Calculated properties

At the DFT (PBEsol) level, KNaS (P4/nmm) shows a volume of 27.5 Å³/atom.

According to hybrid DFT (HSE06), rhombohedral ordered In0.4Al0.6P0.8Sb0.2 (No. 160) (+2% biaxial strain in the (11-20) plane) has a volume of 24.9 Å³/atom.